Computed values

* trigonal tantalum carbide Ta2C in P-3m1, O bound to the Ta vacancy, O at Ta vacancy, 5 Ta and 1 C neighbours, host C displaced off lattice sites, vacancy formation included, O2 gas and elemental Ta references: r2SCAN+rVV10 on rescaled r2SCAN geometries (remark: not checked against measurements) solution energy (without zero-point energy) 1.72 eV, solution energy (with zero-point energy from r2SCAN) 1.75 eV